manganese tetrafluoride (P$\bar{1}$) was studied in r2SCAN+U (remark: the magnetic order is undecided), where its maximum atomic magnetic moment μ$_{max}$ equals 3.16 μB, its volume magnetization μ$_{0M}$ equals 0.58 T, its magnitude of the spin polarisation P at the Fermi energy equals 100 % and its energy change from FM to the most stable non-FM ordering equals 2.5 meV per magnetic atom. WVKCl$_6$ (P1) was studied in HSE06 hybrid DFT, where its maximum atomic magnetic moment μ$_{max}$ equals 2.37 μB and its volume magnetization μ$_{0M}$ equals 0.00 T.